DFT results

rev-vdW-DF2//r²SCAN+rVV10 gives Sn(NMe2)4 adsorbed on fluorinated monoclinic ZrO2(-111), with 18.0 F per nm² (molecularly adsorbed at 0.75 per nm²) (remark: not checked against measurements; the surface is metastable, as it has a lower form; a bond of the surface opens) an E_ads (negative for stable adsorption) of -2.16 eV. HSE06-D3//r²SCAN+rVV10 gives SiH(NMe2)3 adsorbed on AlN(0001), with NH2 on three in four of the top Al atoms and NH3 on the rest (coverage 1.00 per nm², intact) (remark: not checked against measurements; the slab has an unscreened polarization field) an E_ads (negative for stable adsorption) of -0.69 eV. RPBE-D3//r²SCAN+rVV10 predicts that Pt(MeCp)Me3 adsorbed on Si(100)-(2×1), with one H on each dimer atom (molecularly adsorbed at 0.85 per nm²) (remark: not checked against measurements) has an E_ads (negative for stable adsorption) of -0.53 eV. rev-vdW-DF2 gives MoBr4 adsorbed on Mo/N-terminated β-Mo2N(001) (remark: this method missed its lab check) an adsorption energy (negative values indicate binding) of -6.08 eV and an energy of formation from Mo(s), HBr(g) and H2(g) of -6.90 eV. rev-vdW-DF2 gives the CO adsorbate on the Al/Sc-terminated Al3Sc(111) facet (remark: this method missed its lab check; some starts fell apart, so it may be short-lived) an adsorption energy (negative values indicate binding) of -1.16 eV and an E_form (ref. CH4(g), H2O(g), H2(g)) of 1.59 eV. RPBE-D3//r²SCAN+rVV10 gives SiH4 on clean monoclinic WO3(001) (molecularly adsorbed at 0.92 per nm²) (remark: not checked against measurements; at best metastable, as a reacted form is lower in r2SCAN+rVV10) an E_ads (negative for stable adsorption) of -0.42 eV. CCSD(T)-corrected RPA+rSE//r²SCAN+rVV10 gives H2O on Si-H- and NH-terminated β-Si3N4(0001) (6.0 and 6.0 per nm², respectively) (molecularly adsorbed at 0.67 per nm²) (remark: not checked against measurements) an E_ads (negative for stable adsorption) of -0.34 eV. rev-vdW-DF2//r²SCAN+rVV10 predicts that B(NMe2)3 adsorbed on α-cristobalite SiO2(101) with 4.9 single silanols per nm² (molecularly adsorbed at 0.61 per nm²) (remark: the same calculation in r2SCAN+rVV10 missed its lab check) has an E_ads (negative for stable adsorption) of -0.70 eV.